DFT results

Task: estimate the LDA result for aluminum and tantalum co-doped tetragonal-phase ZrO2 (P42/nmc), at 12.5% and 12.5% of cation sites, respectively (fully relaxed Zr24Al4Ta4O64 supercell, one special quasi-random structure) (remark: not checked against measurements; the tetragonal cell is distorted, and is tetragonal only on average).
Answer: shortest edge of the pseudocubic cell 4.963 Å, middle edge of the pseudocubic cell 4.997 Å and longest edge of the pseudocubic cell 5.147 Å

Q: What does LDA give for HfO2:Ge (25 cat%) in the monoclinic P21/c phase (fully relaxed Hf24Ge8O64 supercell, one special quasi-random structure) (remark: not checked against measurements; the monoclinic phase is strongly distorted)?
A: The shortest edge of the pseudocubic cell is 4.961 Å, the middle edge of the pseudocubic cell is 4.974 Å and the longest edge of the pseudocubic cell is 5.278 Å.

Q: What does LDA give for monoclinic P21/c Hf0.5Zr0.5O2 with 12.5% cation-site Ga doping and 3.12% of O sites vacant for charge compensation (polar-phase (001) in-plane lattice, ε∥ = 0%, this phase in its lowest-energy epitaxial orientation, single quasirandom Hf14Zr14Ga4O62 supercell) (remark: not checked against measurements)?
A: The shortest edge of the pseudocubic cell is 4.975 Å, the middle edge of the pseudocubic cell is 5.192 Å and the longest edge of the pseudocubic cell is 5.216 Å.

Q: What does PBEsol give for Si-substituted Pbca HfO2 (antipolar orthorhombic), Si/(all cations) = 9.38% (fully relaxed Hf29Si3O64 supercell, one special quasi-random structure) (remark: not checked against measurements)?
A: The shortest edge of the pseudocubic cell is 4.964 Å, the middle edge of the pseudocubic cell is 5.039 Å and the longest edge of the pseudocubic cell is 5.171 Å.

Task: estimate the LDA result for Sc,F-codoped monoclinic ZrO2 (P21/c) with Sc on 3.12% of cation sites and F on 1.56% of anion sites (fully relaxed Zr31ScO63F supercell, one special quasi-random structure) (remark: not checked against measurements).
Answer: shortest edge of the pseudocubic cell 5.087 Å, middle edge of the pseudocubic cell 5.176 Å and longest edge of the pseudocubic cell 5.243 Å

Task: estimate the r2SCAN+rVV10 result for Hf0.5Zr0.5O2 in the tetragonal P42/nmc phase (polar-phase (011) in-plane lattice, ε∥ = +1%, this phase in its lowest-energy epitaxial orientation, single quasirandom Hf16Zr16O64 supercell) (remark: not checked against measurements).
Answer: shortest edge of the pseudocubic cell 5.060 Å, middle edge of the pseudocubic cell 5.060 Å and longest edge of the pseudocubic cell 5.303 Å

Q: What does PBEsol give for HfO2:Sc,F (antipolar Pbca, Sc = 3.12% of cations, F = 1.56% of anions) (fully relaxed Hf31ScO63F supercell, one special quasi-random structure) (remark: not checked against measurements)?
A: The shortest edge of the pseudocubic cell is 4.991 Å, the middle edge of the pseudocubic cell is 5.049 Å and the longest edge of the pseudocubic cell is 5.216 Å.

Task: estimate the r2SCAN result for tetragonal (P42/nmc) Hf0.5Zr0.5O2 with Er on 6.25% of the cation sites and compensating vacancies on 1.56% of the O sites (clamped to the polar phase's (111) plane at -2% biaxial strain, in its own lowest orientation, one quasi-random Hf15Zr15Er2O63 cell) (remark: not checked against measurements; the tetragonal cell is distorted, and is tetragonal only on average).
Answer: shortest edge of the pseudocubic cell 5.094 Å, middle edge of the pseudocubic cell 5.097 Å and longest edge of the pseudocubic cell 5.227 Å

Q: What does r2SCAN give for tetragonal P42/nmc HfO2 with Mn substituting 3.12% of the cation sites and charge-compensating vacancies on 1.56% of the O sites (fully relaxed Hf31MnO63 supercell, one special quasi-random structure) (remark: not checked against measurements; the tetragonal cell has distorted in this method)?
A: The shortest edge of the pseudocubic cell is 5.069 Å, the middle edge of the pseudocubic cell is 5.081 Å and the longest edge of the pseudocubic cell is 5.208 Å.

Task: estimate the HSE06 result for tetragonal P42/nmc Hf0.5Zr0.5O2 with Yb substituting 6.25% of the cation sites and charge-compensating vacancies on 1.56% of the O sites (fully relaxed Hf15Zr15Yb2O63 supercell, one special quasi-random structure) (remark: not checked against measurements).
Answer: shortest edge of the pseudocubic cell 5.080 Å, middle edge of the pseudocubic cell 5.086 Å and longest edge of the pseudocubic cell 5.171 Å

Task: estimate the r2SCAN result for Ce-substituted Pbca HfO2 (antipolar orthorhombic), Ce/(all cations) = 12.5% (fully relaxed Hf28Ce4O64 supercell, one special quasi-random structure).
Answer: shortest edge of the pseudocubic cell 5.068 Å, middle edge of the pseudocubic cell 5.119 Å and longest edge of the pseudocubic cell 5.269 Å

Task: estimate the LDA result for Hf0.5Zr0.5O2:Ti (6.25 cat%) in the monoclinic P21/c phase (polar-phase (111) in-plane lattice, ε∥ = 0%, this phase in its lowest-energy epitaxial orientation, single quasirandom Hf15Zr15Ti2O64 supercell) (remark: not checked against measurements; the monoclinic phase is strongly distorted).
Answer: shortest edge of the pseudocubic cell 5.012 Å, middle edge of the pseudocubic cell 5.118 Å and longest edge of the pseudocubic cell 5.328 Å

Q: What does r2SCAN give for the monoclinic P21/c phase of Hf0.5Zr0.5O2 with 12.5% substitutional Mo on the cation sublattice, compensated by vacancies on 6.25% of the same sublattice (fully relaxed Zr14Hf12Mo4O64 supercell, one special quasi-random structure) (remark: not checked against measurements)?
A: The shortest edge of the pseudocubic cell is 5.096 Å, the middle edge of the pseudocubic cell is 5.179 Å and the longest edge of the pseudocubic cell is 5.341 Å.

Q: What does r2SCAN give for lanthanum and vanadium co-doped tetragonal-phase ZrO2 (P42/nmc), at 6.25% and 6.25% of cation sites, respectively (fully relaxed Zr28La2V2O64 supercell, one special quasi-random structure) (remark: not checked against measurements; the tetragonal cell is distorted, and is tetragonal only on average)?
A: The shortest edge of the pseudocubic cell is 5.124 Å, the middle edge of the pseudocubic cell is 5.155 Å and the longest edge of the pseudocubic cell is 5.246 Å.

Q: What does r2SCAN+rVV10 give for Gd,Ta co-doped antipolar orthorhombic Pbca ZrO2 with 12.5% Gd and 12.5% Ta on the cation sites (fully relaxed Zr24Gd4Ta4O64 supercell, one special quasi-random structure) (remark: not checked against measurements)?
A: The shortest edge of the pseudocubic cell is 5.057 Å, the middle edge of the pseudocubic cell is 5.110 Å and the longest edge of the pseudocubic cell is 5.271 Å.

Q: What does LDA give for (Si, Ti) co-doped monoclinic HfO2 (P21/c) with 3.12% Si and 3.12% Ti on the cation sites (fully relaxed Hf30SiTiO64 supercell, one special quasi-random structure) (remark: not checked against measurements)?
A: The shortest edge of the pseudocubic cell is 5.028 Å, the middle edge of the pseudocubic cell is 5.102 Å and the longest edge of the pseudocubic cell is 5.220 Å.